{"formula": "zirconium tungsten boride (ZrWB₄)", "sg": "P-6m2", "xc": "PET-OMat-S (machine-learned potential)", "lowest Γ-point phonon frequency excluding acoustic modes (imaginary reported as negative) [1/cm]": 91.82}
{"formula": "SnGeSTe", "sg": "R3m", "case": "under biaxial strain of -1.2% in the (0001) plane", "xc": "DFT-PBEsol", "strain energy [meV per atom]": 2.199, "⟨σ_∥⟩ (tension positive) [GPa]": -1.122}
{"formula": "lanthanum iron aluminum oxide (La₂FeAlO₆)", "sg": "R-3", "xc": "SevenNet-l3i5 (machine-learned potential)", "remark": "without LO-TO splitting", "highest-frequency Γ mode without LO–TO splitting [1/cm]": 674}
{"formula": "Li3Ru3PdO8", "sg": "R-3m", "xc": "DFT-r2SCAN", "ΔH_f [eV atom⁻¹]": -1.29}